[LDA] orthorhombic HfTi3N4 [Cmmm]: volume = 9.6 Å³ per atom